Calculated properties

We ran HSE06 + SOC on mobile electrons in BeHgSe2 [I-42d] and found that its absolute Seebeck coefficient S(T = 900 K) at doping level N = 1e+18 cm⁻³ is -408 μV/K, its absolute Seebeck coefficient S(T = 900 K) at doping level N = 1e+19 cm⁻³ is -219 μV/K and its absolute Seebeck coefficient S(T = 900 K) at doping level N = 1e+20 cm⁻³ is -85 μV/K.
When electrons in NaSmS2 [R-3m] is calculated with r2SCAN + SOC, the absolute Seebeck coefficient S(T = 600 K) at doping level N = 1e+18 cm⁻³ is -623 μV/K, the absolute Seebeck coefficient S(T = 600 K) at doping level N = 1e+19 cm⁻³ is -425 μV/K, the absolute Seebeck coefficient S(T = 600 K) at doping level N = 1e+20 cm⁻³ is -233 μV/K and the absolute Seebeck coefficient S(T = 600 K) at doping level N = 1e+21 cm⁻³ is -83 μV/K.
We ran DFT-r2SCAN on Al4Ba3F4O16Sr9 [P422] (T = 300 K) and found that its median free path of the heat carriers is 15 nm, its κ-weighted median phonon speed is 2.9 km s⁻¹ and its median lifetime of heat-carrying phonons is 5.0 ps.
We ran DFT-r2SCAN on AuSi3Sr [I4mm] and found that its intrinsic resistivity at 300 K is 23.0 μΩ-cm.
When CaF6Sn2 [C2/c] is calculated with DFT-r2SCAN, the root-mean-square displacement of fluorine atoms along a at 298 K is 0.137 angstrom, the u_rms(F) along b at 298 K is 0.155 angstrom and the u_rms of F along c at 298 K is 0.144 angstrom.
We ran DFT-r2SCAN on Na2O7Si2Zn2 [Ama2] and found that its specific isochoric heat capacity cv at T = 298 K is 0.672 J/(g K).
We ran r2SCAN+rVV10 on SSeSn2 [Pmn2_1] and found that its specific isochoric heat capacity cv at T = 298 K is 0.275 J/(g K).
We ran r2SCAN + SOC on electrons in perovskite SrHfS3 [Pnma] and found that its absolute Seebeck coefficient S(T = 300 K) at doping level N = 1e+18 cm⁻³ is -498 μV/K, its absolute Seebeck coefficient S(T = 300 K) at doping level N = 1e+19 cm⁻³ is -315 μV/K, its absolute Seebeck coefficient S(T = 300 K) at doping level N = 1e+20 cm⁻³ is -175 μV/K and its absolute Seebeck coefficient S(T = 300 K) at doping level N = 1e+21 cm⁻³ is -47 μV/K.
We ran DFT-r2SCAN on the inner-shell 4f electrons of Ta atoms in N5Ta4 [I4/m] (reference: tantalum, in space group 229) and found that its EB referred to the Fermi level is 24.01 eV, its XPS chemical shift is 2.41 eV, its initial-state shift is 2.29 eV and its relaxation contribution to the binding energy shift is 0.12 eV.
We ran HSE06 + SOC on p-type carriers in Ba4CaF10 [I4/m] (remark: The holes are so heavy that they may hop rather than move in bands, which the calculation assumes) and found that its absolute Seebeck coefficient S(T = 300 K) at doping level N = 1e+18 cm⁻³ is 816 μV/K, its absolute Seebeck coefficient S(T = 300 K) at doping level N = 1e+19 cm⁻³ is 618 μV/K, its absolute Seebeck coefficient S(T = 300 K) at doping level N = 1e+20 cm⁻³ is 419 μV/K and its absolute Seebeck coefficient S(T = 300 K) at doping level N = 1e+21 cm⁻³ is 220 μV/K.
We ran r2SCAN+U on FO2W [C2/c] and found that its maximum phonon frequency is 938 cm^-1, its ⟨ωph⟩ is 350 cm^-1, its TD derived from the average phonon frequency is 671 K, its largest gap in the vibrational density of states (VDOS) is 48 cm^-1, its zero-point energy (ZPE) is 65.1 meV per atom and its specific isochoric heat capacity cv at T = 298 K is 0.328 J/(g K).
When tungsten trioxide [P2_12_12_1] (T = 300 K) is calculated with DFT-r2SCAN, the a-axis lattice thermal conductivity is 7.9 W/m-K, the κph ∥ b is 10 W/m-K and the lattice thermal conductivity along [001] is 5.4 W/m-K.
We ran HSE06 + SOC on p-type carriers in FNbO4Zr [P222_1] and found that its absolute Seebeck coefficient S(T = 900 K) at doping level N = 1e+18 cm⁻³ is 794 μV/K, its absolute Seebeck coefficient S(T = 900 K) at doping level N = 1e+19 cm⁻³ is 596 μV/K, its absolute Seebeck coefficient S(T = 900 K) at doping level N = 1e+20 cm⁻³ is 398 μV/K and its absolute Seebeck coefficient S(T = 900 K) at doping level N = 1e+21 cm⁻³ is 210 μV/K.
When CZTS [Pmn2_1] is calculated with DFT-r2SCAN, the fixed-lattice el-ph contribution to dE_g/dT at room temperature is -0.12 meV/K, the band gap ZPR at fixed lattice parameters is -47 meV and the electron-phonon renormalization of the band gap at room temperature (fixed lattice) is -64 meV.
When Ag3CuF8 [R-3m] is calculated with DFT-r2SCAN, the F_vib(50 K) is 42 meV per atom, the F_vib(100 K) is 39 meV per atom, the F_vib(200 K) is 25 meV per atom, the F_vib(298 K) is 0.0 meV per atom, the F_vib(600 K) is -116 meV per atom and the F_vib(1000 K) is -327 meV per atom.
When Br9Cr2Cs3 [P6_3/mmc] (T = 300 K) is calculated with r2SCAN+U+rVV10, the median free path of the heat carriers is 12 nm, the κ-weighted median phonon speed is 1.3 km s⁻¹ and the median lifetime of heat-carrying phonons is 7.7 ps.
When Cs3CoCl5 [I4/mcm] is calculated with r2SCAN+U+rVV10, the rms vibrational amplitude of cesium along a single axis at T = 298 K is 0.163 angstrom, the rms vibrational amplitude of cobalt along a single axis at T = 298 K is 0.145 angstrom and the rms vibrational amplitude of chlorine along a single axis at T = 298 K is 0.177 angstrom.
When AgO7Si2Zr [C2] is calculated with DFT-r2SCAN, the maximum phonon frequency is 1114 cm^-1, the highest longitudinal-optic mode frequency at the Brillouin zone centre is 1114 cm^-1, the ⟨ωph⟩ is 442 cm^-1, the TD derived from the average phonon frequency is 847 K, the largest gap in the vibrational density of states (VDOS) is 112 cm^-1 and the zero-point energy (ZPE) is 82.1 meV per atom.
We ran r2SCAN + SOC on electrons in C6H6CdINO3 [P-1] (remark: The electrons are so heavy that they may hop rather than move in bands, which the calculation assumes) and found that its maximum S²σ/τ at room temperature is 4.4 ×10¹⁰ W/(m K² s), its maximum S²σ/τ at 600 K is 4.2 ×10¹⁰ W/(m K² s) and its maximum S²σ/τ at 900 K is 4.0 ×10¹⁰ W/(m K² s).
We ran DFT-r2SCAN on lithium barium hydride [Pm-3m] (T = 300 K) and found that its frequency at 50% cumulative lattice thermal conductivity for 100 nm grains is 74 cm^-1 and its frequency at 90% cumulative lattice thermal conductivity for 100 nm grains is 305 cm^-1.
We ran r2SCAN+rVV10 and HSE06 on FMoTe3Ti [P3m1] (remark: signs depend on the cell's orientation) and found that its piezoelectric tensor component e15 is -0.16 C/m², its piezoelectric tensor component e22 is 0.03 C/m², its piezoelectric tensor component e31 is 0.11 C/m² and its piezoelectric tensor component e33 is -0.36 C/m².
When holes in Sr2AuP [P21/m] is calculated with r2SCAN + SOC (remark: The undoped crystal's own electrons and holes change the coefficient by 10 μV/K or more up to 10¹⁹ per cm³ at 900 K, and the second set's often at heavier doping and lower temperature too. Those values hang on the gap, and on giving electrons and holes the same relaxation time. r2SCAN usually makes a gap too narrow. HSE06 gives these bands a gap of 1.18 eV), the absolute Seebeck coefficient S(T = 900 K) at doping level N = 1e+18 cm⁻³ is 263 μV/K, the absolute Seebeck coefficient S(T = 900 K) at doping level N = 1e+19 cm⁻³ is 558 μV/K, the absolute Seebeck coefficient S(T = 900 K) at doping level N = 1e+20 cm⁻³ is 373 μV/K and the absolute Seebeck coefficient S(T = 900 K) at doping level N = 1e+21 cm⁻³ is 188 μV/K.
We ran DFT-r2SCAN on TiNb2O7 [Cm] and found that its energy above the hull (EAH) is 24 meV per atom, its atomization energy per atom is 6.74 eV atom⁻¹ and its mass density is 4.28 g/cm³. Measurements on TiNb2O7 (monoclinic, C2/m) find a density of 4.34 g/cm³.
We ran DFT-r2SCAN on Sr4HfO6 [R-3c] (at 600 K) and found that its κ_lat is 1.7 W/m-K, its isotopically pure lattice thermal conductivity is 1.7 W/m-K, its phonon thermal conductivity for a grain size of 100 nm is 1.5 W/m-K, its thermal diffusivity due to phonons is 0.67 mm²/s, its CV is 2.54 MJ/(m³ K) and its heat-capacity-weighted anharmonic phonon linewidth as a percentage of frequency is 6.4.
When α-O4Sr2V is calculated with r2SCAN+U, the F_vib(50 K) is 56 meV per atom, the F_vib(100 K) is 54 meV per atom, the F_vib(200 K) is 44 meV per atom, the F_vib(298 K) is 24 meV per atom, the F_vib(600 K) is -72 meV per atom and the F_vib(1000 K) is -258 meV per atom.
When BaPdPtSb2 [I4/mmm] is calculated with PBEsol + SOC, the intrinsic resistivity at 300 K is 53.0 μΩ-cm.
When ilmenite cadmium titanate [R-3] (T = 600 K) is calculated with DFT-r2SCAN, the κ_lat is 3.2 W/m-K, the isotopically pure lattice thermal conductivity is 3.3 W/m-K, the phonon thermal conductivity for a grain size of 100 nm is 2.5 W/m-K, the thermal diffusivity due to phonons is 0.99 mm²/s, the CV is 3.27 MJ/(m³ K) and the heat-capacity-weighted anharmonic phonon linewidth as a percentage of frequency is 6.5.
We ran DFT-r2SCAN on NbIr3 [Pm-3m] and found that its rms vibrational amplitude of niobium along a single axis at T = 0 K is 0.032 angstrom and its rms vibrational amplitude of iridium along a single axis at T = 0 K is 0.025 angstrom.
We ran DFT-r2SCAN on diamond cubic silicon [Fd-3m] and found that its slope of the VB edge energy vs. temperature at room temperature in a fixed cell is 0.13 meV/K, its zero-point renormalization of the valence band maximum at fixed lattice parameters is 37 meV and its VBM renormalization at room temperature without thermal expansion is 60 meV.
We ran DFT-r2SCAN on Ba2Cu2F2STe [P4mm] and found that its relative change in cell parameter a (%) for a relative volume change of 1% is 0.28 and its axial strain εc (%) at a volume strain of 1% is 0.43.
When SrMg2(AsO4)2 [P-1] is calculated with DFT-r2SCAN, the highest LO frequency of the IR-active modes is 925 cm^-1.
When Mg15Si [P-6m2] is calculated with DFT-r2SCAN, the maximum phonon frequency is 281 cm^-1, the ⟨ωph⟩ is 180 cm^-1, the TD derived from the average phonon frequency is 345 K, the largest gap in the vibrational density of states (VDOS) is 0 cm^-1, the zero-point energy (ZPE) is 33.5 meV per atom and the specific isochoric heat capacity cv at T = 298 K is 0.950 J/(g K).